1. hexagonal Ti3Sn: DFT (LDA) density of states within about 0.4 eV of the Fermi level 1.273 states/eV per atom
2. Hf4ZrTiN6 [#2], B substitutional on N (B(N)) (next to 6 Hf), site fraction 1/12: DFT-HSE06 density of states within about 0.4 eV of the Fermi level 0.277 states/eV per atom
3. Sr2Zn5Ge3 [Cmm2], Al substituting for Zn (next to 1 Ge and 4 Zn), 1 in 15: r2SCAN+SOC density of states within about 0.4 eV of the Fermi level 0.220 states/eV per atom
4. PdCuZn2 [#123]: DFT-HSE06 density of states within about 0.4 eV of the Fermi level 0.271 states/eV per atom
5. Ta5Pd [#123], neutral H at an interstitial site (H(i)), cell size N_atoms = 24: r2SCAN+SOC density of states within about 0.4 eV of the Fermi level 0.865 states/eV per atom
6. HfTaAl4 [#216], Sc substitutional on Hf (Sc(Hf)), site fraction 1/4: revTPSS density of states within about 0.4 eV of the Fermi level 0.419 states/eV per atom
7. Fe2Pt3Ni4 [#12]: DFT-HSE06 density of states within about 0.4 eV of the Fermi level 0.350 states/eV per atom, spin polarisation near the Fermi level -39.02 %, largest spin moment on one atom 3.587 μB
8. CaIrSn [#157]: rev-vdW-DF2 density of states within about 0.4 eV of the Fermi level 0.492 states/eV per atom
9. NiAg7 [Fm-3m], Mg substituting for Ag (next to 12 Ag), 1 in 28: DFT-r2SCAN density of states within about 0.4 eV of the Fermi level 0.344 states/eV per atom
10. V6Cr7 [#166], Zr substitutional on vanadium (Zr(V)) (15-fold site), site fraction 1/24: DFT-HSE06 density of states within about 0.4 eV of the Fermi level 0.622 states/eV per atom
11. TiTaV2Ge2 [#99]: DFT-PBEsol density of states within about 0.4 eV of the Fermi level 0.526 states/eV per atom
12. TiRh4Al3 [#123], neutral missing Al atom (v(Al)) (site 2 of 3), cell size N_atoms = 32: DFT-HSE06 density of states within about 0.4 eV of the Fermi level 0.250 states/eV per atom
13. HfTiZr6Pd4 [#107]: r2SCAN-L density of states within about 0.4 eV of the Fermi level 0.757 states/eV per atom, energy of mixing from HfZr3Pd2 and TiZr3Pd2 in the P4mm structure 3.891 meV/atom
14. Ba2F5 [#72], S substitutional on F (S(F)) (site 2 of 3), site fraction 1/20: r2SCAN+SOC (remark: doubtful: the average over energy may be far from the value at the Fermi level itself, and can even change the other way) density of states within about 0.4 eV of the Fermi level 0.118 states/eV per atom
15. Sn3Ge5 [#25]: r2SCAN+D3(BJ) density of states within about 0.4 eV of the Fermi level 0.057 states/eV per atom
16. Ca2NiSn2 [C2/m], neutral Ni vacancy, 30-atom cell: DFT-PBEsol density of states within about 0.4 eV of the Fermi level 0.556 states/eV per atom
17. Y8Ge3PS4 [#166]: optB88-vdW density of states within about 0.4 eV of the Fermi level 0.220 states/eV per atom
18. La8AsSe4S3 [R-3m], Y substituting for La (next to 3 S and 3 Se), 1 in 16: r2SCAN+SOC density of states within about 0.4 eV of the Fermi level 0.493 states/eV per atom
19. Ni2B [#140], Ta substitutional on Ni (Ta(Ni)), site fraction 1/16: DFT-PBEsol density of states within about 0.4 eV of the Fermi level 0.535 states/eV per atom
20. Ba6PtAs2 [P-1], Pd substituting for Pt, 1 in 4: DFT-r2SCAN density of states within about 0.4 eV of the Fermi level 0.645 states/eV per atom
21. D019 Fe3Sn, Si substitutional on Sn (Si(Sn)), Si doping level: 16.7%: DFT-PBEsol density of states within about 0.4 eV of the Fermi level 0.807 states/eV per atom, spin polarisation near the Fermi level -29.47 %, net spin moment of the cell 38.54 μB, largest spin moment on one atom 2.205 μB
22. V3B2 [#127], Zn substitutional on vanadium (Zn(V)) (12-fold site), site fraction 1/18: r2SCAN+SOC density of states within about 0.4 eV of the Fermi level 0.389 states/eV per atom
23. CsCl-type TiRu, Mo substitutional on Ru (Mo(Ru)), site fraction 1/16: DFT-HSE06 density of states within about 0.4 eV of the Fermi level 0.189 states/eV per atom
24. Sc4BiSe2 [#11], neutral missing Bi atom (v(Bi)), cell size N_atoms = 28: DFT-r2SCAN density of states within about 0.4 eV of the Fermi level 0.714 states/eV per atom
25. LaCoZn [#157], neutral Ar at an interstitial site (Ar(i)), cell size N_atoms = 27: OFR2 density of states within about 0.4 eV of the Fermi level 0.722 states/eV per atom
26. Au3Cu5 [#65], neutral missing Cu atom (v(Cu)) (site 1 of 3), cell size N_atoms = 32: DFT-r2SCAN density of states within about 0.4 eV of the Fermi level 0.272 states/eV per atom
27. Mg5ZnIn2 [C2/m]: DFT-HSE06 density of states within about 0.4 eV of the Fermi level 0.334 states/eV per atom
28. MgPd4Sb [#12], neutral missing Mg atom (v(Mg)), cell size N_atoms = 36: BEEF-vdW density of states within about 0.4 eV of the Fermi level 0.406 states/eV per atom
29. Ti3VO8 [P2/m]: DFT-PBEsol density of states within about 0.4 eV of the Fermi level 0.262 states/eV per atom, spin polarisation near the Fermi level 84.38 %, largest spin moment on one atom 0.789 μB
30. Ca6Pd2Ge [#157], neutral missing Pd atom (v(Pd)), cell size N_atoms = 27: DFT-PBEsol density of states within about 0.4 eV of the Fermi level 0.639 states/eV per atom
31. ZrPtGa2 [#62]: HSE12 density of states within about 0.4 eV of the Fermi level 0.145 states/eV per atom
32. MoCS [#36], P substitutional on S (P(S)), site fraction 1/12: DFT-PBEsol density of states within about 0.4 eV of the Fermi level 0.254 states/eV per atom